At the Meep, on r2SCAN+rVV10 level, graphite (C) [P6₃/mmc, #194] shows an ER of the wire-grid polarizer (WGP) at 193 nm of 3.6 dB and a wire grid polarizer transmission (193 nm) of 20 %.
At the Meep, on r2SCAN level, AlGa₃Ca₃ [C2/m, #12] shows an ER of the wire-grid polarizer (WGP) at 193 nm of 11.6 dB and a wire grid polarizer transmission (193 nm) of 26 %.
At the Meep, on r2SCAN with the gap of HSE06 level, β-Gd₂B₄O₉ shows an ER of the wire-grid polarizer (WGP) at 193 nm of -0.1 dB and a wire grid polarizer transmission (193 nm) of 96 %.
At the Meep, on r2SCAN with the gap of HSE06 level, OsKF₆ [R3̄, #148] shows an ER of the wire-grid polarizer (WGP) at 193 nm of 10.4 dB and a wire grid polarizer transmission (193 nm) of 51 %.